Computed values

* Rh4As4SeS3 [Cm, No. 8]: PBEsol0 (remark: doubtful: it includes the strain energy of another functional's geometry) enthalpy of mixing ΔH_mix from the Pmn21 end members RhAsS and RhAsSe 8.144 meV per atom